Simulation summary

We ran DD-r2SCAN on Ge on La's site next to a vacancy of O in hexagonal La2O3 (space group P-3m1) (in its lowest form at each charge) (remark: not checked against measurements) and found that its defect relaxation volume in charge state -1 at EF = E_VBM is 5.4 Å3, its relaxation volume for q = -1, EF at the CBM is 5.0 Å3, its gradient of formation energy against tensile biaxial strain, (001) plane, charge -1, p-type limit (EF at VBM) is -49 meV/%, its strain sensitivity of the defect formation energy under [100] uniaxial tensile stress, signed minimum over orientations (q = -1, Fermi level at VBM) is -20 meV/% and its max ∂E_form/∂ε for [100] uniaxial stress, tension positive, maximum taken over orientations, charge state q = -1, εF = VBM is -4 meV/%.
When the reaction N-H* + TaCl5 → N-TaCl4* + HCl on a-Si3N4 with 4.3 NH2/nm² and 4.3 NH/nm² (simulation cell cross-section 1.16 nm²) is calculated with r2SCAN+rVV10 (remark: its edge-sharing tetrahedra may be unusually reactive; one patch of a glass that a learned potential made; the slab has a lower form), the r(Ta–N) for the bond formed, product structure is 1.97 Å.
We ran B2GP-PLYP-D3(BJ)//ωB97X-D3(BJ) on gaseous C2F5CN (name: pentafluoropropionitrile) (remark: not checked against measurements) and found that its adiabatic electron affinity (anion optimises to a greatly stretched structure) is 0.43 eV and its vertical electron detachment energy of the strongly stretched anion is 2.93 eV.
We ran harmonic transition-state theory on RPBE//rev-vdW-DF2 on the surface reaction IrCl3(ads) + SiH3(ads) → IrCl2(ads) + SiH3Cl(ads) on Si-terminated IrSi(011) (lattice parameters b < a < c) (remark: a bond is so stretched that an adsorbate may be little more than its pieces; the path may rise further; the path may not begin at the reactant's pose; only an estimate, as no saddle converged) and found that its log10 of the forward rate constant in s⁻¹ at 200 °C, per site at unit coverages is 9.3, its log10 of the forward rate constant in s⁻¹ at 300 °C, per site at unit coverages is 10.3 and its log10 of the forward rate constant in s⁻¹ at 400 °C, per site at unit coverages is 11.1.
We ran LC-ωPBE-D3(BJ)/SMD//B3LYP-D4 on the aqueous cleavage of the Al-O bond of AlF2(H2O)-OAl(OH)2(H2O) (a cluster model of Al2O3) by water (3 further explicit waters, in pure water, hydrolysis) (remark: this method missed its lab check; includes the metal's uptake of water; the metal may hold too few waters; forms with a further bridge, which can be much lower, were left out) and found that its G_rel of the reactant complex (RC) at 25 °C, with the infinitely separated reactants set to zero is -38.2 kJ/mol, its free energy barrier to Al–O bond breaking measured from the isolated reactants at 25 °C is 13.0 kJ/mol and its ΔG of the product complex vs. separated reactants (25 °C) is -11.3 kJ/mol.
We ran r²SCAN on O(i) migration in cubic Ni3Si (space group Pm-3m) (highest saddle point along the three-dimensional migration path, O adjacent to 4 Ni and 2 Si) and found that its net Bader charge of oxygen is -1.39 e and its O Bader volume is 8.2 Å3.
We ran ωB97X-D3(BJ) on the reactant complex of the gas-phase abstraction Ir(EtCp)(chd) + CH3 → Ir(cyclo[C(CH2CH2)CHCHCHCH])(chd) + CH4 (doublet; chd: 1,3-cyclohexadiene) and found that its entropy relative to the separated reactants at 298 K and 1 bar is -106.3 J/(mol K), its sum of Hirshfeld atomic charges Σq over the fragment from reactant 1 is 0.00 e and its α minus β electron population on the first reactant's atoms is 0.03.
When a Zn atom (neighbours O at 1.90, 1.97 and 1.99 Å; nearest metal Ga at 2.90 Å; 1.87 Å from the defect) with the most spin in its sphere at an O vacancy (charge +1; the missing O was bonded to 1 Ga and 3 Zn; nearest metals Zn at 1.9 Å, Zn at 1.9 Å, Ga at 2.0 Å, Zn at 2.1 Å and Zn at 3.7 Å) in amorphous oxide of Ga and Zn in the atomic ratio 1:1 is calculated with r²SCAN (remark: not checked against measurements; a learned potential made the glass; the isotropic part lacks core polarization; this form is never the stable one in HSE06), the isotropic ⁶⁷Zn hyperfine coupling constant is 138 MHz, the ⁶⁷Zn HFC tensor principal value of least magnitude is 130 MHz, the principal value of A(⁶⁷Zn) with the second-largest magnitude is 132 MHz and the ⁶⁷Zn hyperfine coupling Azz (largest-magnitude principal value) is 152 MHz.